1. AlNi2P (010) (No. 14), 8.2 Å thin film: HISS (remark: doubtful: it includes the strain energy of another functional's geometry) surface energy 1.65 J/m2
2. Ac2CsF7 (100) (No. 65), 3.9 Å thin film: r²SCAN surface energy 0.46 J/m2
3. PdBaGe2 (11-20) (No. 166), 6.4 Å thin film: r²SCAN surface energy 0.70 J/m2
4. RuTaLiSi (110) (No. 216), 19.1 Å thin film: PBEsol surface energy 2.40 J/m2
5. CuPt3Co2 (101) (No. 123), 10.4 Å thin film: EAM (force field) surface energy 2.62 J/m2
6. Rh4Co5 (I4/mmm), (110) surface, 10.8 Å film: HSE06 (remark: doubtful: it includes the strain energy of another functional's geometry) surface energy 1.84 J/m2
7. BaPtTe (P63/mmc), (11-20) surface, 4.6 Å film: r²SCAN surface energy 0.41 J/m2
8. NaGeBiTe3 (11-20) (No. 156), 10.8 Å thin film: r²SCAN surface energy 0.35 J/m2
9. AlFeGe (001) (No. 129), 10.9 Å thin film: HISS (remark: doubtful: it includes the strain energy of another functional's geometry) surface energy 1.54 J/m2
10. V2BaO6 (010) (No. 12), 3.7 Å thin film: r²SCAN surface energy 0.30 J/m2
11. ordered Rb0.2Na0.8I (010) (No. 12), 6.9 Å thin film: PBEsol surface energy 0.21 J/m2
12. NiAl2 (I4/mmm), (100) surface, 10.0 Å film: mBEEF (remark: doubtful: it includes the strain energy of another functional's geometry) surface energy 1.65 J/m2